| Crystal | Case | Method | Remark | Free energy difference at 25 °C between the two points that fix the ωB97M-V barrier (upper minus lower) [kJ mol⁻¹] |
|---|---|---|---|---|
| acid hydrolysis of the Si–O bond in the low-k organosilicate cluster model Si(CH3)2(OH)-OH by aqueous H3O⁺ | 3 additional explicit water molecules, 1 M etchant, associative mechanism | B3LYP-D4/C-PCM | this method missed its lab check; probably too high, as the hydronium must stay beside the bond | 85.9 |
| aqueous reaction of water with the SiCN model cluster Si(OH)3-N(CH3)SiH3 that breaks the Si–N bond | associative mechanism, in pure water, 3 extra water molecules treated explicitly | B3LYP-D4/C-PCM | this method missed its lab check; ωB97M-V's Si-N barriers are far below those from measured etch rates | 82.2 |
| aqueous-phase scission of the Si-C linkage by NH2O⁻ in the Si(OH)2F-CH3 cluster representing an organosilicate low-κ dielectric | 3 additional explicit water molecules, 1 M etchant, associative mechanism | B3LYP-D4/C-PCM | this method missed its lab check; B3LYP-D4 and ωB97M-V disagree, so the saddle may be misplaced | 178.8 |
| Zn–O scission by HF2⁻(aq) in a cluster model of In, Ga, Zn or Sn oxide such as IGZO or ITO (Zn(OH)(H2O)2–OGa(OH)2(H2O)) | 3 additional explicit water molecules, 1 M etchant, pathway in which the metal first binds the incoming group | B3LYP-D4/C-PCM | this method missed its lab check; another path, with a much lower barrier, may be taken instead; rough, as its top isn't a saddle; the metal has fewer neighbors than in many solids, so may react far more easily than its film; the metal may hold too few waters; ωB97M-V's barriers on metals are below measured ones; forms with a further bridge, which can be much lower, were left out | 8.6 |
| aqueous-phase scission of the Si-O linkage by HF2⁻ in the Si(CH3)(OH)2-OSiH3 cluster representing an organosilicate low-κ dielectric | 6 additional explicit water molecules, 1 M etchant, associative mechanism | B3LYP-D4/C-PCM | this method missed its lab check | 57.5 |
| the aqueous oxidation of the Si-H bond of Si(GeH3)(SiH3)2-H (a cluster model of SiGe) by peracetic acid | 3 further explicit waters, etchant at 1 mol/L, one-step oxidation | B3LYP-D4/C-PCM | this method missed its lab check | 129.7 |
| aqueous cleavage of the Si-O bond of Si(OH)2-O in the ring Si(OH)2O(SiH2O)4 (a cluster model of SiO2) by OH⁻ with N(CH3)4⁺ | 3 additional explicit water molecules, 1 M preassociated etchant, associative pathway | B3LYP-D4/C-PCM | this method missed its lab check | 77.5 |
| the aqueous cleavage of the Si-Si bond of SiH3-SiH3 (a cluster model of silicon) by HF | no further explicit waters, etchant at 1 mol/L, direct path with no adduct | B3LYP-D4/C-PCM | this method missed its lab check | 184.3 |
| cleavage of the Ta–O bond by aqueous HF2⁻ in the TaO(OH)2-OTaO(OH)2 cluster model of Ta2O5 | 3 additional explicit water molecules, 1 M etchant, pathway in which the metal first binds the incoming group | B3LYP-D4/C-PCM | this method missed its lab check; the metal has fewer neighbors than in many solids, so may react far more easily than its film; the metal may hold too few waters; ωB97M-V's barriers on metals are below measured ones; forms with a further bridge, which can be much lower, were left out | 63.0 |
| SiH(GeH3)2-H + CH3CO3H + HF in water, oxidation at the Si-H bond (cluster model of SiGe) | 3 additional explicit water molecules, 1 M preassociated etchant, single-step oxidation | B3LYP-D4/C-PCM | this method missed its lab check | 120.2 |
| aqueous cleavage of the Si-Si bond of SiHF-Si on an edge of a ten-atom silicon cage capped with H, as on a (100) face (a cluster model of silicon), by OH⁻ with N(CH3)4⁺ | 3 additional explicit water molecules, 1 M preassociated etchant, associative pathway | B3LYP-D4/C-PCM | this method missed its lab check; rough, as its top isn't a saddle | 34.0 |
| the aqueous oxidation of the In-Sb bond of In(OH)2(H2O)-SbH2 (a cluster model of InSb) by Br2 | 3 further explicit waters, etchant at 1 mol/L, multistep oxidation | B3LYP-D4/C-PCM | this method missed its lab check; the metal has fewer neighbors than in many solids, so may react far more easily than its film; the metal may hold too few waters; ωB97M-V's barriers on metals are below measured ones | 21.2 |
| the aqueous cleavage of the Si-Cl bond of SiH3-Cl by HF | 3 further explicit waters, etchant at 1 mol/L, associative path | B3LYP-D4/C-PCM | this method missed its lab check | 30.3 |
| Si-Si bond scission by HF(aq) in SiF3-Si(SiH3)2GeH3 (a molecular model of SiGe) | 3 additional explicit water molecules, 1 M etchant, associative mechanism | B3LYP-D4/C-PCM | this method missed its lab check; B3LYP-D4 and ωB97M-V disagree, so the saddle may be misplaced | 123.8 |
| breaking of the Si-N bond of SiF2-NH in the cyclic cluster SiF2NH(SiH2NH) (Si3N4 model) by the F⁻ anion in aqueous medium | 3 additional explicit water molecules, 1 M etchant, associative mechanism | B3LYP-D4/C-PCM | this method missed its lab check; ωB97M-V's Si-N barriers are far below those from measured etch rates | 34.8 |
| Si(OH)3–N(CH3)SiH3 + H2O (aqueous Si–N cleavage assisted by H3PO4, SiCN cluster model) | 3 additional explicit water molecules, 1 M etchant, associative mechanism | B3LYP-D4/C-PCM | this method missed its lab check; another of the molecules may react from a side branch more easily; ωB97M-V's Si-N barriers are far below those from measured etch rates | 28.0 |
| reaction of the F⁻ anion with TaO(OH)2–OTaO(OH)2 (model compound for Ta2O5) that cleaves the Ta–O linkage in water | 3 additional explicit water molecules, 1 M etchant, pathway in which the metal first binds the incoming group | B3LYP-D4/C-PCM | this method missed its lab check; the metal has fewer neighbors than in many solids, so may react far more easily than its film; the metal may hold too few waters; ωB97M-V's barriers on metals are below measured ones; forms with a further bridge, which can be much lower, were left out | 60.1 |
| the aqueous cleavage of the Hf-O bond of Hf(OH)3-OTi(OH)3 (a cluster model of doped or mixed HfO2) by F⁻ | 3 further explicit waters, etchant at 1 mol/L, a path on which the metal first binds the new group | B3LYP-D4/C-PCM | this method missed its lab check; the metal has fewer neighbors than in many solids, so may react far more easily than its film; the metal may hold too few waters; ωB97M-V's barriers on metals are below measured ones; forms with a further bridge, which can be much lower, were left out | 69.3 |